Simulation summary

Q: What does RPBE on r²SCAN geometries give for vacancy-assisted Na migration in Al3 Ni2 (No. 164) (on the Ni sublattice, in a pair with one Ni vacancy) (remark: the same calculation in r2SCAN missed its lab check; an upper bound)?
A: The activation energy of diffusion at a fixed vacancy concentration is 1.09 eV.

Task: estimate the RPBE on r²SCAN geometries result for vacancy-assisted Bi migration in Mo3 Si1 (No. 223) (on the Mo sublattice, in a pair with one Mo vacancy) (remark: the same calculation in r2SCAN missed its lab check; an upper bound).
Answer: activation energy of diffusion at a fixed vacancy concentration 1.35 eV

Q: What does r²SCAN give for vacancy-assisted Re migration in C1 Ta2 (No. 164) (on the Ta sublattice, in a pair with one Ta vacancy) (remark: this method missed its lab check; a structure wasn't relaxed in its final electronic state)?
A: The activation energy of diffusion at a fixed vacancy concentration is 3.55 eV.

Task: estimate the optB86b-vdW on r²SCAN geometries result for vacancy-assisted Pd migration in Ru1 Ti1 (No. 221) (on the Ru sublattice, in a pair with one Ru vacancy) (remark: the same calculation in r2SCAN missed its lab check; an upper bound).
Answer: activation energy of diffusion at a fixed vacancy concentration 3.79 eV